Calculated properties

Compound, Symmetry, Theory, Formation enthalpy [eV atom⁻¹]
O4TaTi, Pc, r2SCAN+U, -3.23
W3MoSe8, P-6m2, r2SCAN+rVV10, -0.64
nickel metavanadate, P21/c, r2SCAN meta-GGA, -2.22
Cu3GeNbO11Ta2, C2/c, r2SCAN meta-GGA, -2.16
BrCl2Sb, Pnma, HSE06+D3, -0.87
Mg6NbO8, Cmme, r2SCAN meta-GGA, -2.90
As2O8Te, Cc, r2SCAN+rVV10, -1.14
BGaSc3, Pm-3m, DFT (PBEsol), -0.36